First-principles data

MACE-MPA-0 (machine-learned potential) gives a neutral Y vacancy in Sr2YAgSe4 (P2/m) (32-atom cell, from the pure elements) a defect formation energy of 5.94 eV. r2SCAN+D3(BJ) gives a Sr-for-Bi substitution (Sr_Bi) in Bi2Si3O9 (P6_3/m) (1/4 substitution) a substitution energy of -2.42 eV.